Within PBEsol, OsSb3 (Im-3) is found to have a logarithmic mean energy of the phonons that couple, with spin-orbit coupling of 11.0 meV, a London penetration depth without defects, with spin-orbit coupling of 165 nm, a coherence length without defects, with spin-orbit coupling of 15 nm, a spread of the superconducting gap over the Fermi surface, with spin-orbit coupling of 15 % and a product of λ and the phonons' mean square energy, with spin-orbit coupling of 165 meV².
tetragonal PdPb2Bi2 (P4/nmm) was studied in PBEsol, where its logarithmic mean energy of the phonons that couple, with spin-orbit coupling equals 5.0 meV, its London penetration depth without defects, with spin-orbit coupling equals 58 nm, its coherence length without defects, with spin-orbit coupling equals 68 nm, its spread of the superconducting gap over the Fermi surface, with spin-orbit coupling equals 17 % and its product of λ and the phonons' mean square energy, with spin-orbit coupling equals 50 meV².
D022 TaPt3 was studied in PBEsol, where its logarithmic mean energy of the phonons that couple, with spin-orbit coupling equals 14.3 meV and its product of λ and the phonons' mean square energy, with spin-orbit coupling equals 55 meV².